DFT results

[DFT-HSE06] baddeleyite (zirconia), O vacancy adjacent to a Si-on-Zr substitution (VO–SiZr), charge +1, spin 1/2, on the O site with 3 Zr at a mean 2.09 Å, about C1 symmetry, nucleus: Zr with 6 O at 2.04 to 2.35 Å, 3.82 Å from the atom with the most spin (remark: hardly checked against measurements for such a metal; this charge is never the stable one; much of the isotropic part may be the PAW potential's error; the isotropic part is numerically unsure by about 3 MHz; the orbital term is left out, and may be large; the isotropic part lacks core polarization): smallest-magnitude principal value of the ⁹¹Zr hyperfine tensor = -107 MHz, intermediate-magnitude principal value of the ⁹¹Zr hyperfine tensor = -116 MHz, ⁹¹Zr principal hyperfine coupling constant of largest magnitude = -148 MHz
[DFT-HSE06] α-alumina, Zr-on-Al substitution adjacent to a Ca-on-Al substitution (ZrAl–CaAl), charge +1, spin 1/2, about C1 symmetry, nucleus: Zr with 6 O at 2.01 to 2.09 Å, part of the defect, 5.37 Å from the atom with the most spin (remark: the isotropic part is numerically unsure by about 3 MHz; the isotropic part lacks core polarization): smallest-magnitude principal value of the ⁹¹Zr hyperfine tensor = -0.05 MHz, intermediate-magnitude principal value of the ⁹¹Zr hyperfine tensor = 0.14 MHz, ⁹¹Zr principal hyperfine coupling constant of largest magnitude = 0.15 MHz
[DFT-HSE06] HZO (Pc), W-on-Hf substitution adjacent to a Sc-on-Hf substitution (WHf–ScHf), polar orthorhombic phase, Hf and Zr in alternate (001) planes, charge 0, spin 1/2, about C1 symmetry, nucleus: Zr with 7 O at 2.03 to 2.25 Å, 3.47 Å from the atom with the most spin (remark: hardly checked against measurements for such a metal; the isotropic part is numerically unsure by about 3 MHz; the isotropic part lacks core polarization): smallest-magnitude principal value of the ⁹¹Zr hyperfine tensor = -10.6 MHz, intermediate-magnitude principal value of the ⁹¹Zr hyperfine tensor = -11.5 MHz, ⁹¹Zr principal hyperfine coupling constant of largest magnitude = -12.4 MHz
[DFT-HSE06] m-hafnium oxide, Cu at an interstitial site adjacent to a Zr-on-Hf substitution (Cu_i–Zr_Hf), charge 0, spin 1/2, about C1 symmetry, nucleus: Zr with 7 O at 2.10 to 2.32 Å and 1 Cu at 2.55 Å, part of the defect and with the most spin (remark: hardly checked against measurements for such a metal; this charge is never the stable one; much of the isotropic part may be the PAW potential's error; the isotropic part is numerically unsure by about 3 MHz; the orbital term is left out, and may be large; the isotropic part lacks core polarization): smallest-magnitude principal value of the ⁹¹Zr hyperfine tensor = -17.8 MHz, intermediate-magnitude principal value of the ⁹¹Zr hyperfine tensor = 18.8 MHz, ⁹¹Zr principal hyperfine coupling constant of largest magnitude = 26.4 MHz